K3AlF6 [R-3] | LDA | energy relative to the Fm-3m structure: -21.52 meV/atom
MnCu2Ga [F-43m] | RPA@PBEsol (remark: doubtful: it includes the strain energy of another functional's geometry) | energy relative to the Fm-3m structure: 33.81 meV/atom
Ni2CuSn [P4/mmm] | WC (remark: doubtful: it includes the strain energy of another functional's geometry) | energy relative to the Fm-3m structure: 17.26 meV/atom
Fe3Zn [I4/mmm] | LDA (remark: doubtful: it includes the strain energy of another functional's geometry) | energy relative to the Fm-3m structure: -12.27 meV/atom
RbNa2Bi [Pmmn] | LDA (remark: doubtful: it includes the strain energy of another functional's geometry) | energy relative to the Fm-3m structure: 16.05 meV/atom
AgPd2Zn [Fm-3m], initial symmetry I4/mmm | RPA@r2SCAN | energy relative to the Fm-3m structure: -0.53 meV/atom
Sr2MnNbO6 [I4/m] | LAK (remark: doubtful: it includes the strain energy of another functional's geometry) | energy relative to the Fm-3m structure: -21.81 meV/atom